Simulation summary

Cs3TlCl4 in Pm-3m; hybrid DFT (HSE06); calculated E_gap 4.84 eV
Si2O3Te in Ima2; hybrid DFT (HSE06); calculated E_gap 4.24 eV